[MACE-MPA-0 (machine-learned potential)] Sc2GeHfO7 (Cm): atomic volume = 14 Å³ per atom
[rigid-ion Morse (force field)] tetragonal BST50 (BaSrTi₂O₆) (No. 107), +1.2% biaxial strain in the (001) plane (remark: doubtful): atomic volume = 13 Å³ per atom